Calculated properties

Crystal; System; Theory; Remark; Result
the reaction Ru(cymene)(chd)* + O* → Ru(cyclo[CH2CHCHCHCHCH])(cymene)* + OH* on Ru(10-11); chd: 1,3-cyclohexadiene, cymene: p-cymene; harmonic transition-state theory on r2SCAN+rVV10//rev-vdW-DF2; the same calculation in rev-vdW-DF2 missed its lab check on barriers; "log10(kf/s⁻¹) at 200 °C, per site at unit coverages -6.4; log10(kf/s⁻¹) at 300 °C, per site at unit coverages -3.0; log10(kf/s⁻¹) at 400 °C, per site at unit coverages -0.6; log10 of the reverse rate coefficient in s⁻¹ per surface site at 300 °C, for unit coverages of the reacting species -32.1"
BH* dissociation into B* and H* on Cl-covered Mo(110) (8.9 Cl atoms nm⁻²); surface cell area 1.12 nm²; harmonic transition-state theory on optB88-vdW//rev-vdW-DF2; "the same calculation in rev-vdW-DF2 missed its lab check on clean surfaces' barriers; the barrier may be too high, as the path starts above the reactants' lowest state; the layer rearranges into a higher form than its reference, and a lower one may exist"; "200 °C forward rate constant, log10(k/s⁻¹) 1.4; 300 °C forward rate constant, log10(k/s⁻¹) 3.4; 400 °C forward rate constant, log10(k/s⁻¹) 4.8"